DFT results

an adlayer of atomic P on Ni(111), 0.85 nm² cell by RPBE//rev-vdW-DF2 (remark: not checked against measurements) => E$_f$ per adsorbate at 16.5 nm⁻² (average, referenced to PH$_3$(g) and H$_2$(g)) -0.45 eV, E$_f$ per adsorbate at 18.9 nm⁻² (average, referenced to PH$_3$(g) and H$_2$(g)) -0.28 eV
adlayer of CuCp on Al-terminated θ-CuAl2(001), lateral cell area: 1.46 nm² by r2SCAN+rVV10//rev-vdW-DF2 (remark: not checked against measurements) => adsorbate formation energy averaged over the layer, 4.8 nm⁻², with chemical potentials set by Cu(s), CH$_4$(g) and H$_2$(g) 6.60 eV, adsorbate formation energy averaged over the layer, 5.5 nm⁻², with chemical potentials set by Cu(s), CH$_4$(g) and H$_2$(g) 6.83 eV
adlayer of acac on Ni-terminated δ-Ni2Si(100) (axes b < a < c), 1.05 nm² cell, acac: acetylacetonate by r2SCAN+rVV10//rev-vdW-DF2 (remark: not checked against measurements; a forced packing, past saturation) => ΔE$_f$ per adsorbate at θ = 4.8 nm⁻² (ref. CH$_4$(g), H$_2$O(g), H$_2$(g)) 5.70 eV
IrSi(011) (axes b < a < c), Si-terminated, with an atomic O adlayer, lateral cell area: 1.57 nm² by RPBE//rev-vdW-DF2 (remark: not checked against measurements) => average formation energy per adsorbate with respect to O$_2$ gas, 0.6 adsorbates/nm² -1.89 eV
NH on CoAl(110) with mixed Al/Co termination, lateral cell area: 0.91 nm² by RPBE//rev-vdW-DF2 (remark: not checked against measurements; the surface itself rearranges; may be far too high, as forms that rebuild the surface were set aside) => E$_f$ per adsorbate at 15.4 nm⁻² (average, referenced to NH$_3$(g) and H$_2$(g)) 0.99 eV
surface-bound HCOO on the (110) facet of tungsten, lateral cell area: 1.14 nm² by RPBE//rev-vdW-DF2 => ΔE$_f$ per adsorbate at θ = 0.9 nm⁻² (ref. H$_2$O(g), CH$_4$(g), H$_2$(g)) 0.98 eV, ΔE$_f$ per adsorbate at θ = 7.0 nm⁻² (ref. H$_2$O(g), CH$_4$(g), H$_2$(g)) 0.82 eV, ΔE$_f$ per adsorbate at θ = 7.9 nm⁻² (ref. H$_2$O(g), CH$_4$(g), H$_2$(g)) 1.10 eV, ΔE$_f$ per adsorbate at θ = 8.8 nm⁻² (ref. H$_2$O(g), CH$_4$(g), H$_2$(g)) 1.37 eV
atomic F adlayer on Si-terminated hexagonal MoSi$_2$(10$\bar{1}$1), lateral cell area: 1.07 nm² by optB88-vdW//rev-vdW-DF2 (remark: not checked against measurements; the surface itself rearranges; at best metastable in rev-vdW-DF2; may be far too high, as forms that rebuild the surface were set aside) => average formation energy per adsorbate with respect to F$_2$ gas, 15.0 adsorbates/nm² -4.01 eV, average formation energy per adsorbate with respect to F$_2$ gas, 16.9 adsorbates/nm² -3.96 eV, average formation energy per adsorbate with respect to F$_2$ gas, 19.7 adsorbates/nm² -3.87 eV
an adlayer of atomic F on Si-terminated TiSi(210) (axes b < c < a), 0.97 nm² cell by optB88-vdW//rev-vdW-DF2 (remark: not checked against measurements; the surface itself rearranges; at best metastable in rev-vdW-DF2; may be far too high, as forms that rebuild the surface were set aside) => average formation energy per adsorbate with respect to F$_2$ gas, 18.5 adsorbates/nm² -3.62 eV
an adlayer of NH2 on Pt(111), 1.29 nm² cell by RPBE//rev-vdW-DF2 => E$_f$ per adsorbate at 11.7 nm⁻² (average, referenced to NH$_3$(g) and H$_2$(g)) 1.02 eV
CH$_3$CH(CH$_2$)CH$_3$ on IrAl(110) with mixed Al/Ir termination, lateral cell area: 1.02 nm² by optB88-vdW//rev-vdW-DF2 (remark: not checked against measurements) => E$_f$ per adsorbate at 1.0 nm⁻² (average, referenced to CH$_4$(g) and H$_2$(g)) 2.08 eV, E$_f$ per adsorbate at 2.0 nm⁻² (average, referenced to CH$_4$(g) and H$_2$(g)) 1.99 eV, E$_f$ per adsorbate at 2.9 nm⁻² (average, referenced to CH$_4$(g) and H$_2$(g)) 1.95 eV, E$_f$ per adsorbate at 3.9 nm⁻² (average, referenced to CH$_4$(g) and H$_2$(g)) 1.91 eV, E$_f$ per adsorbate at 4.9 nm⁻² (average, referenced to CH$_4$(g) and H$_2$(g)) 2.21 eV, E$_f$ per adsorbate at 5.9 nm⁻² (average, referenced to CH$_4$(g) and H$_2$(g)) 2.72 eV
an adlayer of Me-amd on Co/Si-terminated CoSi(100), 1.17 nm² cell, Me-amd: N,N'-dimethylacetamidinate by optB88-vdW//rev-vdW-DF2 (remark: not checked against measurements; a forced packing, past saturation) => ΔE$_f$ per adsorbate at θ = 4.3 nm⁻² (ref. CH$_4$(g), NH$_3$(g), H$_2$(g)) 3.31 eV
Si-terminated NbSi$_2$(10$\bar{1}$2) with an adlayer of Br atoms, lateral cell area: 1.53 nm² by RPBE//rev-vdW-DF2 (remark: not checked against measurements) => average formation energy per adsorbate with respect to Br$_2$ gas, 0.7 adsorbates/nm² -1.61 eV, average formation energy per adsorbate with respect to Br$_2$ gas, 2.6 adsorbates/nm² -1.60 eV, average formation energy per adsorbate with respect to Br$_2$ gas, 3.9 adsorbates/nm² -1.55 eV, average formation energy per adsorbate with respect to Br$_2$ gas, 5.2 adsorbates/nm² -1.54 eV
an adlayer of MoCp on Si-terminated Mo3Si(110), 1.35 nm² cell by optB88-vdW//rev-vdW-DF2 (remark: not checked against measurements; at best metastable in rev-vdW-DF2; lies above a mixture of thinner and denser layers in rev-vdW-DF2) => adsorbate formation energy averaged over the layer, 3.7 nm⁻², with chemical potentials set by Mo(s), CH$_4$(g) and H$_2$(g) 5.04 eV
surface-bound CN on the (111) facet of molybdenum, lateral cell area: 1.2 nm² by r2SCAN+rVV10//rev-vdW-DF2 (remark: the surface itself rearranges; a forced packing, past saturation) => ΔE$_f$ per adsorbate at θ = 15.8 nm⁻² (ref. CH$_4$(g), NH$_3$(g), H$_2$(g)) 2.31 eV, ΔE$_f$ per adsorbate at θ = 17.5 nm⁻² (ref. CH$_4$(g), NH$_3$(g), H$_2$(g)) 2.60 eV
Si-terminated C49-TiSi$_2$(021) (unit cell with a < c < b) with an adsorbed layer of CH$_3$O, lateral cell area: 1.36 nm² by RPBE//rev-vdW-DF2 (remark: not checked against measurements; the surface itself rearranges) => ΔE$_f$ per adsorbate at θ = 8.8 nm⁻² (ref. CH$_4$(g), H$_2$O(g), H$_2$(g)) 0.95 eV, ΔE$_f$ per adsorbate at θ = 9.6 nm⁻² (ref. CH$_4$(g), H$_2$O(g), H$_2$(g)) 1.03 eV
an adlayer of NH2 on Ni/Si-terminated NiSi(010) (axes b < a < c), 1.16 nm² cell by r2SCAN+rVV10//rev-vdW-DF2 (remark: not checked against measurements; the surface itself rearranges; at best metastable in rev-vdW-DF2; lies above a mixture of thinner and denser layers in rev-vdW-DF2) => E$_f$ per adsorbate at 10.4 nm⁻² (average, referenced to NH$_3$(g) and H$_2$(g)) -0.55 eV
an adlayer of atomic N on Mo/N-terminated β-Mo2N(001), 1.08 nm² cell by RPBE//rev-vdW-DF2 (remark: not checked against measurements; the surface itself rearranges) => average formation energy per adsorbate with respect to N$_2$ gas, 9.3 adsorbates/nm² -0.55 eV
an adlayer of atomic Br on Hf/N-terminated HfN(100), 1.03 nm² cell by r2SCAN+rVV10//rev-vdW-DF2 (remark: not checked against measurements; lies above a mixture of thinner and denser layers in rev-vdW-DF2; the program warned about an electronic state) => average formation energy per adsorbate with respect to Br$_2$ gas, 6.8 adsorbates/nm² -3.03 eV
atomic P adlayer on Rh(111), lateral cell area: 1.01 nm² by r2SCAN+rVV10//rev-vdW-DF2 (remark: the surface itself rearranges; lies above a mixture of thinner and denser layers in rev-vdW-DF2; the slab's lower magnetic state isn't used) => E$_f$ per adsorbate at 17.9 nm⁻² (average, referenced to PH$_3$(g) and H$_2$(g)) -0.87 eV
adlayer of RuCp on Ru/Si-terminated CsCl-type RuSi(110), lateral cell area: 0.97 nm² by optB88-vdW//rev-vdW-DF2 (remark: not checked against measurements; at best metastable in rev-vdW-DF2; a forced packing, past saturation) => adsorbate formation energy averaged over the layer, 5.1 nm⁻², with chemical potentials set by Ru(s), CH$_4$(g) and H$_2$(g) 6.50 eV
an adlayer of CH3C on Si-terminated NiSi2(111), 1.15 nm² cell by optB88-vdW//rev-vdW-DF2 (remark: not checked against measurements) => E$_f$ per adsorbate at 0.9 nm⁻² (average, referenced to CH$_4$(g) and H$_2$(g)) 2.45 eV
surface-bound Al(CH$_3$) on the (10$\bar{1}$5) facet of ruthenium, lateral cell area: 1.35 nm² by r2SCAN+rVV10//rev-vdW-DF2 (remark: not checked against measurements; a forced packing, past saturation) => adsorbate formation energy averaged over the layer, 12.6 nm⁻², with chemical potentials set by Al(s), CH$_4$(g) and H$_2$(g) -0.82 eV
Al-terminated RuAl(100) with an adlayer of N atoms, lateral cell area: 1.07 nm² by optB88-vdW//rev-vdW-DF2 (remark: not checked against measurements; lies above a mixture of thinner and denser layers in rev-vdW-DF2) => average formation energy per adsorbate with respect to N$_2$ gas, 3.7 adsorbates/nm² -0.68 eV, average formation energy per adsorbate with respect to N$_2$ gas, 5.6 adsorbates/nm² -0.72 eV, average formation energy per adsorbate with respect to N$_2$ gas, 7.4 adsorbates/nm² -0.75 eV, average formation energy per adsorbate with respect to N$_2$ gas, 9.3 adsorbates/nm² -0.79 eV
an adlayer of CH on Si/Ti-terminated Ti5Si3(0001), 1.44 nm² cell by optB88-vdW//rev-vdW-DF2 (remark: not checked against measurements; the surface itself rearranges; its magnetic state may differ from rev-vdW-DF2's; the program warned about an electronic state) => E$_f$ per adsorbate at 9.7 nm⁻² (average, referenced to CH$_4$(g) and H$_2$(g)) 1.21 eV